Calculated properties

DFT (r2SCAN) gives the neutral gallium vacancy in Ga₃Pt₉B₄ (#190) a M_tot(with vacancy) − M_tot(pristine) of 0.00 μB. r²SCAN+U predicts that the neutral oxygen vacancy in CoLi₂SiO₄ (#31) has a M_tot(with vacancy) − M_tot(pristine) of 0.00 μB. DFT (r2SCAN) predicts that a neutral Y vacancy in Y2IrGe2 (C2/m) has a M_tot(with vacancy) − M_tot(pristine) of 0.00 μB. DFT (r2SCAN) gives a neutral Pd vacancy in Ti2Pd9Bi (P4/mmm) a M_tot(with vacancy) − M_tot(pristine) of 0.00 μB. DFT (r2SCAN) predicts that the neutral oxygen vacancy in orthorhombic Bi₂SiO₅ (#36) has a M_tot(with vacancy) − M_tot(pristine) of 0.00 μB. DFT (r2SCAN) predicts that the neutral oxygen vacancy in tetragonal perovskite HfSrO₃ has a M_tot(with vacancy) − M_tot(pristine) of 0.00 μB. DFT (r2SCAN) gives the neutral nitrogen vacancy in Ti₈CN₇ (#225) a M_tot(with vacancy) − M_tot(pristine) of 0.00 μB. DFT (r2SCAN) gives the neutral nitrogen vacancy in Hf₅BN₄ (#87) a M_tot(with vacancy) − M_tot(pristine) of 0.00 μB. DFT (r2SCAN) gives the neutral oxygen vacancy in Ir₃Ca₅O₁₂ (#189) a M_tot(with vacancy) − M_tot(pristine) of 0.19 μB. DFT (r2SCAN) gives the neutral copper vacancy in Cu₂BaTe₂ (#62) a M_tot(with vacancy) − M_tot(pristine) of 0.00 μB. DFT (r2SCAN) gives the neutral titanium vacancy in Ti₃MgLa₂Ca₂O₁₂ (#1) a M_tot(with vacancy) − M_tot(pristine) of 0.00 μB. DFT (r2SCAN) gives the neutral magnesium vacancy in HgMg₂Te₃ (#36) a M_tot(with vacancy) − M_tot(pristine) of 0.00 μB. DFT (r2SCAN) gives a neutral O vacancy in LiScO2 (I41/amd) a M_tot(with vacancy) − M_tot(pristine) of 0.00 μB. DFT (r2SCAN) predicts that a neutral N vacancy in Zr5O2N (C2/c) has a M_tot(with vacancy) − M_tot(pristine) of 0.00 μB. r²SCAN+rVV10 predicts that the neutral tellurium vacancy in BiSbTe₃ (#160) has a M_tot(with vacancy) − M_tot(pristine) of 0.00 μB. r²SCAN+rVV10 gives the neutral tellurium vacancy in Cu₂AgSbTe₄ (#121) a M_tot(with vacancy) − M_tot(pristine) of 0.00 μB. DFT (r2SCAN) gives the neutral nitrogen vacancy in Zr₃Sc₂N₄ (#164) a M_tot(with vacancy) − M_tot(pristine) of -3.09 μB. DFT (r2SCAN) predicts that the neutral sulfur vacancy in SnCdCu₂SeS₃ (#8) has a M_tot(with vacancy) − M_tot(pristine) of 0.00 μB. DFT (r2SCAN) gives a neutral N vacancy in TiTaN2 (P4/mmm) a M_tot(with vacancy) − M_tot(pristine) of 0.00 μB. DFT (r2SCAN) gives the neutral nitrogen vacancy in TaScN₂ (#123) a M_tot(with vacancy) − M_tot(pristine) of 0.00 μB. r²SCAN+rVV10 gives the neutral bismuth vacancy in Bi₂O₂Se (#139) (remark: unsure) a M_tot(with vacancy) − M_tot(pristine) of 0.00 μB. r²SCAN+rVV10 gives a neutral Te vacancy in Sn5Te6 (R-3m) a M_tot(with vacancy) − M_tot(pristine) of 0.00 μB. DFT (r2SCAN) gives the neutral oxygen vacancy in TaY₆O₁₂ (#148) a M_tot(with vacancy) − M_tot(pristine) of -2.11 μB. r²SCAN+rVV10 predicts that the neutral zinc vacancy in ZnAg₂GeTeS₃ (#1) has a M_tot(with vacancy) − M_tot(pristine) of 1.12 μB. r²SCAN+rVV10 gives a neutral Se vacancy in V4SiSe4S4 (I-4m2) a M_tot(with vacancy) − M_tot(pristine) of 2.04 μB. DFT (r2SCAN) gives a neutral N vacancy in Hf6C5N (C2/m) a M_tot(with vacancy) − M_tot(pristine) of 0.00 μB. DFT (r2SCAN) predicts that a neutral La vacancy in KLa2NbO6 (C2/m) has a M_tot(with vacancy) − M_tot(pristine) of 1 μB. r²SCAN+U predicts that a neutral Mn vacancy in Rb2MnF6 (P63mc) has a M_tot(with vacancy) − M_tot(pristine) of -1 μB. DFT (r2SCAN) gives the neutral bismuth vacancy in Bi₂AuLa (#129) a M_tot(with vacancy) − M_tot(pristine) of 0.00 μB. r²SCAN+rVV10 predicts that the neutral indium vacancy in SnIn₂Te (#160) has a M_tot(with vacancy) − M_tot(pristine) of 0.00 μB. r²SCAN+rVV10 predicts that the neutral copper vacancy in Al₂CuLiTe₄ (#82) has a M_tot(with vacancy) − M_tot(pristine) of 0.00 μB. DFT (r2SCAN) predicts that the neutral zinc vacancy in Zn₄Pt₄Gd₃ (#71) has a M_tot(with vacancy) − M_tot(pristine) of -0.07 μB.